DFT results

[PBE+D3(BJ)] ordered W1.5Mo0.5SO3 (Cm) (remark: doubtful): mixing energy relative to W3MoS8 and W3MoO8 in the Imm2 structure = 48.65 meV/atom
[DFT (r2SCAN)] ordered W0.75Mo0.25SO (Cm) (remark: doubtful: it includes the strain energy of another functional's geometry): mixing energy relative to W3MoS8 and W3MoO8 in the Imm2 structure = 49.12 meV/atom